Calculated properties

Within r²SCAN, Ti3PdO [I4/mcm, No. 140] is found to have a magnetization M of 0.26 μB per atom.

KTlTcBr6 [P-31c, No. 163] was studied in r2SCAN+rVV10, where its mean atomic volume equals 34.4 Å^3/atom.

Within r²SCAN, HfRhSi2 [Pnma, No. 62] is found to have an Im ε_inter at ħω = 3 eV of 22 and an Im ε_inter at ħω = 5 eV of 12.

Within r²SCAN, HfCuAl [Amm2, No. 38] is found to have a DOS at E_F of 0.55 per eV per atom.

Within r²SCAN, YMgGa [P63/mmc] is found to have an average Y Bader charge of 1.39 e, an average Mg Bader charge of 1.29 e and an average Ga Bader charge of -2.67 e.

ScZnInSn [Pmmm] was studied in r²SCAN, where its DOS at E_F equals 0.45 per eV per atom.

Within r²SCAN, Ca2Pd4SnGe3 [P-4m2, No. 115] is found to have a Ca 3d partial density of states at the Fermi level per eV per Ca atom of 0.34, a Pd 4d partial density of states at the Fermi level per eV per Pd atom of 0.26, a Sn 5s partial density of states at the Fermi level per eV per Sn atom of 0.070, a Sn 5p partial density of states at the Fermi level per eV per Sn atom of 0.36, a Ge 4s partial density of states at the Fermi level per eV per Ge atom of 0.041 and a Ge 4p partial density of states at the Fermi level per eV per Ge atom of 0.51.

MnH2P3O10·2H2O [P2/c, No. 13] was studied in r2SCAN+U+rVV10, where its elastic tensor component C44 equals 11.8 GPa, its elastic tensor component C55 equals 16.3 GPa, its elastic tensor component C66 equals 3.6 GPa, its elastic tensor component C15 equals 1.8 GPa, its elastic tensor component C25 equals 1.8 GPa and its elastic tensor component C35 equals -5.7 GPa.

Within r²SCAN, Ag9Si2O8(NO3) [P1, No. 1] is found to have a N–O nearest-neighbor distance of 1.26 Å, a Si–O nearest-neighbor distance of 1.63 Å and an Ag–O nearest-neighbor distance of 2.11 Å.

In3AsS3 [Cm, No. 8] was studied in r2SCAN+rVV10, where its hole effective mass along [010] equals 0.30 m_e, its hole eff. mass (11° from a) equals 3.2 m_e and its hole effective mass at 11° from the normal to the ab plane equals 9.4 m_e.

Within r²SCAN, BaRhZnGa [R3m] is found to have a B_0 of 62 GPa.

CaCuSn3 [Cmmm] was studied in r²SCAN, where its formation energy per atom equals -0.30 eV per atom.

Within r²SCAN, Cs2UF8 [Imm2] is found to have a hole effective mass along the a axis of 41 m_e, a hole effective mass along [010] of 46 m_e and a m_h* along c of 49 m_e.

K2UOSe3 [Immm, No. 71] was studied in r2SCAN+rVV10 shifted to the HSE06 gap, where its refractive index extrapolated to infinite wavelength equals 2.62, its electronic contribution to the dielectric constant equals 6.89, its 589 nm refractive index equals 2.96, its optical birefringence (λ → ∞) equals 0.667, its birefringence Δn at 589 nm equals 1.507 and its direct absorption edge (α = 1 μm⁻¹) equals 1.25 eV.

Within r²SCAN, Ca2MnNi2 [C2/m, No. 12] is found to have a Ca 3d partial density of states at the Fermi level per eV per Ca atom of 0.30, a Mn 3d partial density of states at the Fermi level per eV per Mn atom of 0.30 and a Ni 3d partial density of states at the Fermi level per eV per Ni atom of 0.31.

Within HSE, NaUVO6 [P21/c, No. 14] is found to have a calculated band-gap energy of 3.85 eV.